1. ordered Cs0.25K0.75HO (P1): HSE06 (remark: doubtful: it includes the strain energy of another functional's geometry) ΔE_mix vs. Cmc21 CsHO and Cmc21 KHO 18.97 meV atom⁻¹